Simulation summary

crystal	space group	method	result
CuAu-ordered InGaP2	-	DFT (r2SCAN)	electrons per atom (filled shells, P 3p) 3.8; band centre from the valence band top (filled shells, P 3p) -2.84 eV
CoMo2Sb2O10	C2/c	r²SCAN+U	mean electron effective mass 3.40 electron masses
In2Te2S	C2/m	r²SCAN+rVV10	hole density of states mass 1.3 m_e; effective density of valence states at 300 K 3.9e+19 per cm³; distance to the next valence band 0.16 eV
C16H22N8O	C2	r²SCAN+rVV10	distance to the next valence band 0.03 eV
TaPd2Pt5	I4/mmm	DFT (r2SCAN)	absorption of a small sphere in water (400 to 700 nm) 12 μm²/μm³; absorption of a small sphere in water (700 to 1350 nm) 2.7 μm²/μm³
C26H16N8O4	P-1	r²SCAN with spin–orbit coupling	valence spin splitting 0.00 meV; valence spin splitting coefficient α 0.00 eV Å; conduction spin splitting 0.00 meV; conduction spin splitting coefficient α 0.00 eV Å
ZrNbMo	Imma	DFT (r2SCAN)	states at the Fermi level per eV per atom of its element (Zr 4d) 0.85; states at the Fermi level per eV per atom of its element (Nb 4d) 0.92; states at the Fermi level per eV per atom of its element (Mo 4d) 0.52
TiTa14Cr	Cmmm	r²SCAN with spin–orbit coupling	magnetic anisotropy constant 0.30 MJ/m³; magnetic anisotropy energy 0.53 meV per magnetic atom
C3H5CuN4S	P2_1/c	r²SCAN+rVV10	nearest neighbours (C–H) 1.09 Å; nearest neighbours (N–N) 1.32 Å; nearest neighbours (C–N) 1.33 Å; nearest neighbours (C–S) 1.74 Å; nearest neighbours (Cu–N) 1.95 Å
Eu4CmS5	I4/mmm	DFT (r2SCAN)	site moments (Cm) -6.70 μB
Ca2AgZn3Al4	P-4m2	DFT (r2SCAN)	states at the Fermi level per eV per atom of its element (Ca 3d) 0.38; states at the Fermi level per eV per atom of its element (Ag 4d) 0.074; states at the Fermi level per eV per atom of its element (Zn 3d) 0.012; states at the Fermi level per eV per atom of its element (Al 3p) 0.49
C8H16CuN8Pt	P-1	r²SCAN+rVV10	nearest neighbours (N–H) 1.02 Å; nearest neighbours (C–H) 1.09 Å; nearest neighbours (C–N) 1.16 Å; nearest neighbours (Pt–C) 1.98 Å; nearest neighbours (Cu–N) 2.01 Å
Hf3NiRhPdAl3	P-6	DFT (r2SCAN)	states at the Fermi level 0.30 per eV per atom
RbKAl2Sn2	P4mm	DFT (r2SCAN)	field gradient Vzz (Rb) 0.15 ×10²¹ V/m²; field gradient's asymmetry (Rb) 0.00; quadrupole coupling size (Rb) 0.485 MHz; highest NQR line (Rb) 0.243 MHz; field gradient Vzz (K) 1.02 ×10²¹ V/m²; field gradient's asymmetry (K) 0.00
CuAuO2	C2/m	DFT (r2SCAN)	field gradient Vzz (Cu) -13.9 ×10²¹ V/m²; field gradient's asymmetry (Cu) 0.12; quadrupole coupling size (Cu) 74.1 MHz; highest NQR line (Cu) 37.1 MHz; field gradient Vzz (O) -9.03 ×10²¹ V/m²; field gradient's asymmetry (O) 0.59
Ni3O(OH)4	P-3m1	r²SCAN+U+rVV10	nearest neighbours (O–H) 0.96 Å; nearest neighbours (Ni–O) 2.05 Å
NaCa2HgF8	Pmmm	DFT (r2SCAN)	volume 14 Å³ per atom
Y3GeTe2	C2/c	r²SCAN+rVV10	absorption of a small sphere in water (400 to 700 nm) 13 μm²/μm³; absorption of a small sphere in water (700 to 1350 nm) 10 μm²/μm³
kappa-Al2O3	-	DFT (r2SCAN)	electron density of states mass 0.39 m_e; effective density of conduction states at 300 K 6.2e+18 per cm³; distance to the next conduction band 1.90 eV; hole mass 8.7 m_e; hole density of states mass 9.9 m_e; effective density of valence states at 300 K 7.8e+20 per cm³
LiAc3Ti2O9	P-3m1	DFT (r2SCAN)	theoretical least direct gap with spin-orbit coupling 3.31 eV
In6SnCl8	R-3	r²SCAN+rVV10	field gradient Vzz (In) -5.92 ×10²¹ V/m²; field gradient's asymmetry (In) 0.76; quadrupole coupling size (In) 110 MHz; highest NQR line (In) 17.5 MHz; field gradient Vzz (Sn) 0.90 ×10²¹ V/m²; field gradient's asymmetry (Sn) 0.00
Cu2NiF9	C2	hybrid DFT (HSE06)	sizes of the largest moments within atomic spheres (Ni) 2.25 μB; sizes of the largest moments within atomic spheres (Cu) 1.29 μB
HfZr4Zn3	P4/mmm	DFT (r2SCAN)	field gradient Vzz (Hf) 4.26 ×10²¹ V/m²; field gradient's asymmetry (Hf) 0.00; quadrupole coupling size (Hf) 347 MHz; highest NQR line (Hf) 74.4 MHz
NbPt6Al	P4/mmm	DFT (r2SCAN)	states at Fermi level with spin-orbit coupling 0.19 per eV per atom; cohesive energy with spin-orbit coupling 5.81 eV/atom